DFT results

ZnGa₂SnO₆ (R3) by DD-r2SCANH => calculated band gap 4.62 eV
Mg2HfBiO6 (R3), +2.4% biaxial strain in the (0001) plane by DFT (LDA) => density of states within about 0.2 eV of the Fermi energy 0.483 states/eV per atom
In₄Ga₂AlP₇ (R3m), under uniaxial strain of +1% in the [11̄00] direction, other dimensions fixed by DFT-r2SCAN => average nearest-neighbor distance ⟨dNN⟩ 2.434 angstrom, shortest bond length from P to its first coordination sphere 2.357 angstrom, distance from P to its farthest first-shell neighbor 2.566 angstrom
B2 W₀.₅Mo₀.₅, (001) in-plane biaxial strain of +2%, no out-of-plane cell relaxation by SevenNet-0 (machine-learned potential) => E_strain 22.54 meV atom⁻¹, mean biaxial stress (tension positive) 10.87 GPa
Ni₂CuIn₅ (Imm2) by DFT-HSE06 => density of states within about 0.2 eV of the Fermi energy 0.357 states/eV per atom
NiGe₄ (P3₁21), biaxially strained by -1% in the (0001) plane by DFT-r2SCAN => density of states within about 0.4 eV of the Fermi energy 0.368 states/eV per atom, E_strain 2.177 meV atom⁻¹, mean biaxial stress (tension positive) -1.847 GPa
anatase titania, under uniaxial strain of -1.5% in the [100] direction, other dimensions fixed by revM06 => calculated band gap 5.88 eV [observed: unstrained TiO2 (anatase, I41/amd): band gap = 3.25 eV]
MgTi4Ag2Zn (R-3m) by DFT-PBEsol => enthalpy of formation 0.08 eV per atom